According to DSH, Na4K2I5Cl (C2/m) has a calculated electronic band gap of 5.88 eV. According to HSE06 hybrid DFT, TiPt2CoGe2 (P-6m2, #187) (at 3 gigapascals) has a calculated electronic band gap of 0.00 eV. According to HSE06+D3, AlIn2Se3 (P1) (+3.6% uniaxial strain along [010], other dimensions held) has a calculated electronic band gap of 1.51 eV. At the HISS+SOC level, ScTaS4 (P2/m) (+2.4% biaxial strain in the (100) plane) shows a calculated electronic band gap of 1.28 eV. According to mBEEF, PbSnZn2S4 (R3m, #160) has a calculated electronic band gap of 0.00 eV. At the DFT (PBEsol) level, NbMoSiC3 (P3m1) (P3m1 order with 36% unlike pairs) shows a calculated electronic band gap of 0.00 eV. At the r2SCAN meta-GGA level, LaZn3O4 (Pm-3n, #223) shows a calculated electronic band gap of 0.00 eV. According to DFT (PBEsol), Pd2Pt2Al (I4/mmm, #139) has a calculated electronic band gap of 0.00 eV. According to HSE06+D3(BJ), CuGaTe2 (Pm) has a calculated electronic band gap of 0.46 eV. Experiment gives CuGaTe2 (chalcopyrite, I-42d) a band gap of 1.24 eV (direct). According to HISS, RuCuO3 (R-3) (on the lattice of FeCuO3) (remark: doubtful: a missing or small moment may come from starting with too little spin, or none) has a calculated electronic band gap of 0.00 eV. According to HSE06+D3(BJ), ZrSeTe (P63mc, #186) (remark: doubtful) has a calculated electronic band gap of 0.27 eV. At the HSE06 hybrid DFT level, Rb2AgCl (Cmcm) (on the lattice of Cs2AgCl) shows a calculated electronic band gap of 0.00 eV.